polar dissociation of an isolated SO2Br2 molecule to SOBr2⁺ and O⁻ by electron impact; ωB97M-V//ωB97X-D3(BJ) (remark: not checked against measurements); thermochemical threshold energy at 0 K 12.70 eV
C2F4 + H⁻ channel of DEA to gaseous CHF2CF2, parent molecule: 1,1,2,2-tetrafluoroethyl radical; PBE0-D3(BJ)//ωB97X-D3(BJ) (remark: not checked against measurements); thermochemical threshold energy at 0 K 1.53 eV
gas-phase dissociative electron attachment e⁻ + LaHEt2 → LaEt2 + H⁻; CCSD(T)//ωB97X-D3(BJ) (remark: not checked against measurements); thermochemical threshold energy at 0 K 2.24 eV
the gas-phase dissociative ionization e⁻ + CF2=CFCH=CH2 → CH2CHCFCF + F⁺ + 2 e⁻, parent molecule: 1,1,2-trifluoro-1,3-butadiene; r2SCAN-D4//ωB97X-D3(BJ); thermochemical threshold energy at 0 K 22.89 eV
gas-phase dissociative ionization e⁻ + WPhF5 → WPhF4⁺ + F + 2 e⁻; ωB97M-V//ωB97X-D3(BJ) (remark: not checked against measurements); thermochemical threshold energy at 0 K 11.99 eV
gas-phase dissociative ionization e⁻ + MoOCl(NMe2) → MoCl(NMe2) + O⁺ + 2 e⁻; PBE0-D3(BJ)//ωB97X-D3(BJ) (remark: not checked against measurements; a ground state's spin is unsure); thermochemical threshold energy at 0 K 20.14 eV
the gas-phase dissociative ionization e⁻ + La(OH)2 → La(OH)⁺ + OH + 2 e⁻; ωB97M-V//ωB97X-D3(BJ) (remark: not checked against measurements); thermochemical threshold energy at 0 K 10.46 eV
the gas-phase dissociative ionization e⁻ + AlCp → Al + Cp⁺ + 2 e⁻; r2SCAN-D4//ωB97X-D3(BJ) (remark: not checked against measurements); thermochemical threshold energy at 0 K 12.10 eV
gas-phase electron-impact dissociative ionization SnOI + e⁻ → I⁺ + SnO + 2e⁻; PBE0-D3(BJ)//ωB97X-D3(BJ) (remark: not checked against measurements); thermochemical threshold energy at 0 K 11.37 eV
the gas-phase dissociative electron attachment e⁻ + C2H3Cl → C2H3 + Cl⁻, parent molecule: chloroethylene; B2GP-PLYP-D3(BJ)//ωB97X-D3(BJ) (remark: not checked against measurements); thermochemical threshold energy at 0 K 0.46 eV
reaction InH3(C2H4)(g) + e⁻ → InH2(C2H4)⁺(g) + H(g) + 2e⁻; r2SCAN-D4//ωB97X-D3(BJ) (remark: not checked against measurements); thermochemical threshold energy at 0 K 9.10 eV
gas-phase ion-pair formation e⁻ + Ru(chd)(CO) → Ru(chd)⁻ + CO⁺ + e⁻, chd: 1,3-cyclohexadiene; PBE0-D3(BJ)//ωB97X-D3(BJ) (remark: not checked against measurements); thermochemical threshold energy at 0 K 16.04 eV